DFT results

When the (100) face of W6Ag (space group No. 12) (9.4 Å film) is calculated with optB88-vdW, the average DOS within approximately ±0.2 eV of the Fermi level is 0.757 states/eV per atom.
We ran hybrid DFT (HSE06) on AlB2AsPSb (space group No. 8) and found that its heat of formation is -0.01 eV atom⁻¹.
When a neutral Ba vacancy (site 1 of 3) in Ba5LaO6 (space group C2/m) (36-atom cell) is calculated with hybrid DFT (HSE06), the average DOS within approximately ±0.4 eV of the Fermi level is 0.116 states/eV per atom.
We ran mBEEF on Ag(Ir) in TaIrSi (space group No. 62) (25% Ag) and found that its average DOS within approximately ±0.4 eV of the Fermi level is 0.432 states/eV per atom.
We ran HSE12 on the (110) face of MnNi2Al3 (space group No. 123) (5.9 Å film) and found that its calculated E_g is 0.00 eV.
When a neutral H interstitial in VWIr2 (space group P4/mmm) (32-atom cell) is calculated with HSE03, the average DOS within approximately ±0.4 eV of the Fermi level is 0.569 states/eV per atom.
We ran DFT (r2SCAN) on HgTl4S2 (space group P-1) and found that its heat of formation is -0.35 eV atom⁻¹.
We ran hybrid DFT (HSE06) on the (110) face of TaWGe2Si2 (space group No. 123) (6.9 Å film) and found that its work function Φ is 4.31 eV.
When the (100) surface of Cs2PdHgCl6 (space group I4/mmm) (3.7 Å film) is calculated with hybrid DFT (HSE06), the average nearest-neighbor distance is 2.512 Å, the film thickness measured between the outermost atomic centers is 3.274 Å and the closest atom–atom distance is 2.260 Å.
When CrAlSe3 (space group No. 11) is calculated with DFT-LDA (remark: doubtful: it includes the strain energy of another functional's geometry), the heat of formation is -0.56 eV atom⁻¹.
We ran HLE17 on the (100) face of AgZn2BO4 (space group No. 121) (9.5 Å film) and found that its electron affinity is 6.20 eV.
When VZn3Ga3 (space group No. 166) is calculated with r²SCAN+SOC, the average DOS within approximately ±0.4 eV of the Fermi level is 0.273 states/eV per atom.